DFT results

We ran r2SCAN meta-GGA on Mo on Hf's site in a stack of monoclinic HfO2(010) between Mo(110) electrodes with 5.6 more O per nm² (7-fold O-coordinated site in m-HfO2, 10.5 Å from the electrode's outermost plane at interface 2, 9.4×10¹³ cm⁻²) (remark: one site in one model) and found that its equilibrium defect charge state at the electrode's Fermi level is 0.00 e, its number of electrons donated to the metal gate by the defect, Bader partitioning is 0.00, its atoms-in-molecules (AIM) net charge on the molybdenum atom is 2.32 e and its shortest interatomic distance from the Mo atom to a bonded neighbor, O is 2.01 Å.

When TaN (P-6m2) (WC-type structure, in hydrostatic tension) is calculated with r2SCAN meta-GGA (remark: past the first instability in r2SCAN), the strain energy at 12% mean linear strain is 1074.8 meV atom⁻¹, the strain energy at 14% mean linear strain is 1377.8 meV atom⁻¹, the strain energy at 16% mean linear strain is 1695.6 meV atom⁻¹, the strain energy at 18% mean linear strain is 2023.5 meV atom⁻¹ and the strain energy at 20% mean linear strain is 2356.7 meV atom⁻¹.

When the aqueous cleavage of the Si-O bond of Si(CH3)3-OH (a cluster model of a low-k organosilicate) by HF2⁻ (3 further explicit waters, etchant at 1 mol/L, direct path with no adduct) is calculated with PBE0-D3(BJ)/SMD//B3LYP-D4 (remark: this method missed its lab check), the ΔG of the reactant complex vs. separated reactants (25 °C) is 19.5 kJ mol⁻¹, the Gibbs energy of activation Δ‡G at 25 °C referenced to the separated reactants (Si–F bond making, Si–O bond breaking, hydrogen transfer) is 85.6 kJ mol⁻¹ and the product-complex free energy at 25 °C, referenced to the free reactants is 22.7 kJ mol⁻¹.

When In_i in amorphous Si2N2O (charge state q = 0, lowest-energy site per supercell, averaged over supercells) is calculated with PBEsol on r2SCAN geometries (remark: not checked against measurements; a learned potential made the glass; charge or spin leaves the guest in some cells; the guest binds to a flaw of the glass in some cells), the E_sol vs. bulk In is 1.78 eV and the solution energy relative to a free indium atom is -0.95 eV.

We ran r2SCAN meta-GGA on an O atom (neighbours Zn at 1.94 Å (which has 4 O), Zn at 1.94 Å (3 O), In at 2.28 Å (5 O), In at 2.35 Å (6 O); 2.55 Å from the defect) at an O vacancy (charge +1; the missing O was bonded to 4 Zn; nearest metals Zn at 1.9 Å, Zn at 1.9 Å, Zn at 2.0 Å, Zn at 2.4 Å and Zn at 3.4 Å) in amorphous In-Zn oxide (In:Zn = 1:2) (remark: a learned potential made the glass; it may ionize in a larger cell; this form is never the stable one in HSE06) and found that its l = 0 component of the spin population in the atom's PAW augmentation sphere is 0.005 electrons and its np↑ − np↓ within the atomic PAW sphere is 0.045 electrons.

We ran scalar-relativistic r2SCAN on an isolated pair of neutral Tc and La atoms (lowest electronic state found) and found that its HOMO level at 0.35 Å separation is -3.32 eV, its HOMO level at 0.4 Å separation is -4.64 eV, its HOMO level at 0.45 Å separation is -4.91 eV, its HOMO level at 0.5 Å separation is -4.07 eV, its HOMO level at 0.6 Å separation is -4.72 eV and its HOMO level at 0.7 Å separation is -3.56 eV.

We ran PBEsol ΔSCF on r2SCAN+rVV10 geometries on a surface O atom (bonded to O and 2 Al; 2.3 Å below the adsorbate-free surface's top heavy atom) beside reacted F2 (split into 2 × F (on Al)) on amorphous Al2O3 with 7.2 OH groups/nm² (adsorbed at an areal density of 0.90/nm²) (remark: its lab check passed, but had no case like this; one small patch, and a learned potential made the glass; the surface is metastable, as it has a lower form; other products may be lower; less sure, as electrons probably drifted into a level that the hole pulls down) and found that its O 1s core-electron binding energy (CEBE) from the adsorbate-free substrate's vacuum level on a scale anchored to one measured line is 538.71 eV and its O 1s core-level shift with respect to the substrate line is 2.67 eV.

When the bcc Nb(110) / bcc Mo(110) junction (bottom layer first, strain at most 2.4%, close-packed rows parallel) is calculated with r2SCAN + Landauer transport (remark: this method missed its lab check; an idealized interface), the area-specific resistance is 0.825 fΩ m², the electron reflection coefficient R (mean), bottom Nb side incidence is 64.2 %, the 1 − T̄ for electrons incident from the upper Mo (T̄ = mean transmission probability) is 42.1 % and the G/A (Landauer) is 0.6445 ×10¹⁵ S/m².

We ran HSE06 hybrid DFT on rhodium in an interstitial position in monoclinic HfO2 (total spin moment of 0 μB in the +3 charge state and 1 μB in the +2 charge state) (remark: a lower electronic state was found; such values missed their lab check) and found that its lattice relaxation energy in charge state +3, starting from the relaxed structure of charge state +2 is 1.66 eV, its Huang-Rhys parameter for charge state +3, from the relaxed geometry of charge state +2 is 43, its ħω_eff, charge state q = +3, along the +3/+2 configuration coordinate is 34 meV, its lattice relaxation energy in charge state +2, starting from the relaxed structure of charge state +3 is 2.22 eV, its Huang-Rhys parameter for charge state +2, from the relaxed geometry of charge state +3 is 57 and its ħω_eff, charge state q = +2, along the +3/+2 configuration coordinate is 36 meV.

We ran r2SCAN meta-GGA on hydrogen in an interstitial position adjacent to hydrogen in an interstitial position in HfSiO4 (I41/amd) (charge -2, C2 symmetry, local vibrational mode: the 4th highest of 4, shared by the defect's H and H) and found that its harmonic frequency ω is 1385 1/cm.

When an In atom (bonded to 5 O; 2.68 Å from the defect) at interstitial H (charge -1; as a hydroxyl; nearest metals In at 2.7 Å, In at 2.8 Å, In at 2.8 Å, In at 2.8 Å and In at 2.9 Å) in amorphous In-Zn-O with In:Zn = 5:1 is calculated with HSE06 on r2SCAN geometries (remark: such values missed their lab check, which had only other elements; a learned potential made the glass; metals trap two of the electrons, and in HSE06 such forms are almost never as stable as charge +1; includes a lasting rearrangement of the glass), the nuclear quadrupole interaction constant C_Q(¹¹⁵In) is 167 MHz.

We ran harmonic transition-state theory on r2SCAN+rVV10//rev-vdW-DF2 on the elementary step CHNH2* → NH2* + CH* on Si-terminated PtSi(011) (b < a < c setting) (remark: the same calculation in rev-vdW-DF2 missed its lab check on barriers; the surface itself rearranges) and found that its log10 of the backward rate constant in site⁻¹ s⁻¹ at 300 °C and unit coverages is -0.6.

When CH3Cl adsorbed on Si-terminated NbSi2(10-12) is calculated with detailed balance with unit sticking on optB88-vdW//rev-vdW-DF2 (remark: the same calculation in rev-vdW-DF2 missed its lab check on binding energies), the log10 k_des (s⁻¹) at 200 °C is 11.3, the log10 k_des (s⁻¹) at 300 °C is 11.9 and the log10 k_des (s⁻¹) at 400 °C is 12.3.

We ran ωB97M-V/SMD//B3LYP-D4 with 12 explicit outer waters plus a DLPNO-CCSD(T) correction found without them on Zr(O2)(OH)2(H2O)2 + H2O2 = Zr(O2)2(H2O)4 (aqueous) (ligand, in any protonation state: peroxide) (remark: not checked against measurements, and ωB97M-V/SMD's mean absolute error on binding constants is 1.8 log units) and found that its logarithm of the equilibrium constant (log_10 K) at 25 °C is 14.1.

We ran r2SCAN meta-GGA on a Zn atom (bonded to 4 O; 2.42 Å from the defect) (the lower in shift of 2 such) at interstitial H (charge +1; as a hydroxyl; nearest metals In at 2.3 Å, Zn at 2.4 Å, Zn at 2.4 Å, Ga at 2.7 Å and In at 2.8 Å) in amorphous InGaZnO4 quenched at 3 K/ps (remark: not checked against measurements; a learned potential made the glass; includes a lasting rearrangement of the glass; without the cell's charged background, about 0.2 eV higher per unit of positive charge; with the core hole its sign may differ) and found that its initial-state Zn 1s core-level shift (CLS) from the mean Zn binding energy in the defect-free film is -0.32 eV and its defect-induced initial-state shift in the Zn 1s binding energy of the same atom is 0.27 eV.

We ran rev-vdW-DF2 on the reaction Ti(NH2)F4* → TiF4* + NH2* on N/Ti-terminated TiN(100) and found that its length of the breaking Ti-N bond in the transition state is 3.01 Å, its ν‡ (magnitude of the imaginary frequency, fixed slab) is 169 1/cm, its total net Bader charge of the adsorbed species in the TS geometry is -1.21 e and its ΔZPE‡ (forward) is -0.02 eV.

When the bond scission of adsorbed CH3C(CH2)CH3 that gives CH3C(CH2)CH2* and H* on ruthenium (0001) is calculated with r2SCAN+rVV10//rev-vdW-DF2 (remark: the same calculation in rev-vdW-DF2 missed its lab check), the intrinsic activation energy of the surface step, from the adsorbed reactant is 0.57 eV and the apparent activation barrier, referenced to the gas-phase reactant is -1.23 eV.

We ran ωB97M-V//ωB97X-D3(BJ) on the gas-phase dissociation MoCl4(OiPr)⁻ → MoCl4⁻ + OiPr (remark: not checked against measurements) and found that its fragmentation energy at 0 K is 3.14 eV.

When a slab model of the tetragonal Hf0.5Zr0.5O2 (101) surface (P42/nmc, free-standing, 4 cation layers) (hkl relative to a 3.6 Å × 3.6 Å × 5.2 Å cell, alternating Hf and Zr cation planes, unpassivated) is calculated with HSE06 on r2SCAN+rVV10 geometries (remark: not checked against measurements), the specific surface energy (mean of both faces) is 1.2 J m⁻², the energy difference E − Em (m: bulk monoclinic P21/c phase) is 538.2 meV per cation, the polymorph energy of the bulk from which the slab was cut, measured from the monoclinic (P21/c) bulk is 124.8 meV per cation and the abs(E_vac(top face) − E_vac(bottom face)) is 0.01 eV.

When [Fe(C3H4N2)(OH)(H2O)4]²⁺(aq) (octahedral, sextet, ligand bound by 1 ring N, protonated at ring N; ligand, in any protonation state: imidazole) is calculated with B3LYP-D4/C-PCM with no outer waters, the maximum harmonic frequency ω_max is 3820 1/cm.

When a Ga atom (bonded to 4 O; 3.10 Å from the defect) at an O vacancy holding one H (charge -1; as H on metal; the missing O was bonded to 3 Ga; nearest metals Ga at 1.6 Å, In at 1.8 Å, Ga at 2.1 Å, Ga at 3.1 Å and Ga at 3.4 Å) in amorphous In-Ga oxide (In:Ga = 1:5) is calculated with HSE06 on r2SCAN geometries (remark: such values missed their lab check; a learned potential made the glass; metals trap two of the electrons, and in HSE06 such forms are almost never as stable as charge +1; the sign means little, as η is near 1), the C_Q (e²qQ/h) of ⁷¹Ga is 23.6 MHz.

When the removal of one surface atom as SiF(g) on initially bare Si0.5Ge0.5(100), with buckled dimers (p(2×2)), after adsorbing 0.8 HF per nm² (1.23 nm² surface cell) is calculated with rev-vdW-DF2//r2SCAN+rVV10 (remark: not checked against measurements; an upper bound; one random arrangement of the alloy), the energy cost of removal at the easiest site found, with any ligands abstracted from the surface is 4.93 eV.

We ran ωB97M-V//r2SCAN+rVV10 on SiI4 adsorbed on clean Ge(100)-(2×2), primitive cell, buckled dimers (adsorbed without dissociation, 0.78/nm²) (remark: the same calculation in r2SCAN+rVV10 missed its lab check; partly dissociated, with a bond stretched by over 18%; at best metastable, as a reacted form is lower in r2SCAN+rVV10) and found that its ΔE_ads (negative means binding) is -1.85 eV.

When the gas-phase reaction In(NEtMe)3 + H2O → In(NEtMe)2(OH) + HNEtMe is calculated with transition-state theory on PBE0-D3(BJ) (remark: not checked against measurements; the saddle lies below the separated products; the reactants first form a complex; the barrier from the reactants' complex may be much higher; at the collision or kT/h limit), the lg(k′/s⁻¹) at 200 °C and 100 Pa coreactant partial pressure, pseudo-first-order is 7.0.